First-principles data

[PET-OMat-S (machine-learned potential)] Co3InSnS2 (space group R-3m): formation energy per atom = -0.4 eV atom⁻¹
[SevenNet-0 (machine-learned potential)] BaBiO2I (space group Cmcm): formation energy per atom = -1.9 eV atom⁻¹
[MACE-MPA-0 (machine-learned potential)] MnCoNi (space group I4mm): formation energy per atom = 0.0 eV atom⁻¹
[WC] W2MoSi6 (space group C222): formation energy per atom = -0.4 eV atom⁻¹
[MACE-MPA-0 (machine-learned potential)] Ni6BPb2 (space group P-62m): formation energy per atom = 0.1 eV atom⁻¹
[DFT-PBE] Sn2Pb5Si (space group P3m1): formation energy per atom = 0.3 eV atom⁻¹
[DFT-PBE] Fe2PtNi (space group Cmmm): formation energy per atom = -0.1 eV atom⁻¹
[DFT-r2SCAN] TiMoAl4 (space group Amm2) (remark: doubtful: it includes the strain energy of another functional's geometry): formation energy per atom = -0.3 eV atom⁻¹
[MACE-MPA-0 (machine-learned potential)] Hf2Ta3C5 (space group R-3m): formation energy per atom = -0.8 eV atom⁻¹
[DFT (LDA)] In4PAs2Sb (space group R3m): formation energy per atom = -0.2 eV atom⁻¹
[optB88-vdW] WReTe4 (space group Pm): formation energy per atom = 0.0 eV atom⁻¹
[DFT (LDA)] cubic ScPb2TaO6 (space group Fm-3m): formation energy per atom = -2.7 eV atom⁻¹
[DFT-PBEsol] Mn3Fe4Ni (space group C2/m): formation energy per atom = 0.1 eV atom⁻¹
[optB88-vdW] SnSi4C5 (space group R3m) (remark: doubtful: it includes the strain energy of another functional's geometry): formation energy per atom = 0.0 eV atom⁻¹
[rSCAN] GaAlAsSb (space group R3m) (remark: doubtful: it includes the strain energy of another functional's geometry): formation energy per atom = -0.4 eV atom⁻¹
[PET-MAD-S 1.6 (machine-learned potential)] Mo2Nb3N5 (space group R-3m): formation energy per atom = -0.7 eV atom⁻¹
[SevenNet-l3i5 (machine-learned potential)] Zn2Si2C3 (space group R3m): formation energy per atom = 0.4 eV atom⁻¹
[PBE+rVV10L] NbZrTi2Si4 (space group Pmmm) (remark: doubtful: it includes the strain energy of another functional's geometry): formation energy per atom = -0.5 eV atom⁻¹
[WC] Y5Bi3 (space group P63/mcm) (remark: doubtful: it includes the strain energy of another functional's geometry): formation energy per atom = -0.8 eV atom⁻¹
[DFT (LDA)] Hf2GeO6 (space group Immm) (remark: doubtful: it includes the strain energy of another functional's geometry): formation energy per atom = -3.0 eV atom⁻¹
[SevenNet-0 (machine-learned potential)] Ga4Al2P3Sb3 (space group P-4m2): formation energy per atom = -0.3 eV atom⁻¹
[DFT (LDA)] Ca2CoAg (space group P4/mmm) (remark: doubtful: it includes the strain energy of another functional's geometry): formation energy per atom = 0.1 eV atom⁻¹
[DFT (LDA)] Hf3V2Te10 (space group P-3m1) (remark: doubtful: it includes the strain energy of another functional's geometry): formation energy per atom = -0.6 eV atom⁻¹
[DFT-PBE] V6AlSiC4 (space group P-6m2): formation energy per atom = -0.6 eV atom⁻¹